First-principles data

H_i near the o-Hf₀.₅Zr₀.₅O₂(100)/a-SiO₂ interface, 4.1 Å into the orthorhombic Hf0.5Zr0.5O2 from interface 1, bonded to 1 O at charge +1, bonded to 1 Hf + 1 Zr at charge -1 | HSE06 (remark: one site in one model; a metastable level; the H stays a proton, with its electrons on the stack's own atoms; this method missed its lab check; includes rebonding) | vertical level above valence band of orthorhombic Hf0.5Zr0.5O2 (charge -1 to 0) 0.55 eV | E_rel (q: -1 → 0, after the vertical transition) 2.09 eV | 1D configuration coordinate offset ΔQ, charge states 0/-1 8.0 amu^½ Å